Simulation summary

[r²SCAN] Ag3SnAs7 (P2_1/m, no. 11): mass density = 6.25 g/cm^3, decomposition energy ΔE_d (compound minus competing phases) = 0 meV per atom, cohesive energy of the solid = 2.92 eV atom⁻¹
[r²SCAN] Sc4N2S3 (C2/m, no. 12): mass density = 3.22 g/cm^3, decomposition energy ΔE_d (compound minus competing phases) = 42 meV per atom, cohesive energy of the solid = 5.97 eV atom⁻¹
[r²SCAN] ScPd7Si2 (I4/mmm), (103) surface: γ_surf = 1.55 J/m2
[r²SCAN] zinc-blende GaSb (F-43m, no. 216), (110) surface plane: adsorption energy of intact NH3 (r²SCAN) = -1.06 eV
[r²SCAN] Ba3Pd2Zn (Pnma), (101) surface (remark: on (101), with the saddle 0.40 eV below the gas): activation barrier E_a for dissociative adsorption of H2S(g) calculated with the r2SCAN functional = 0.00 eV
[HSE06] CaGe(PO4)2 (C2/c, no. 15): calculated VBM–CBM gap = 6.44 eV
[RPBE] Co2MnGe (Fm-3m), (210) surface: γ_surf = 1.94 J/m2
[r²SCAN] LaMg2Ni (Cmcm, no. 63), (130) surface plane, no spin: electron work function = 3.25 eV
[HSE06] Gd2Zr2O7 (Fd-3m): formation enthalpy = -3.60 eV atom⁻¹
[r²SCAN+rVV10] SrIrBe (P4/nmm, no. 129): mass density = 6.49 g/cm^3, decomposition energy ΔE_d (compound minus competing phases) = -14 meV per atom, cohesive energy of the solid = 4.89 eV atom⁻¹, N(E_F) = 0.43 per eV per atom
[r²SCAN] NdIr2 (Fd-3m), (331) surface: electron work function = 3.46 eV
[r²SCAN] InAlTe3 (Cc): formation enthalpy = -0.51 eV atom⁻¹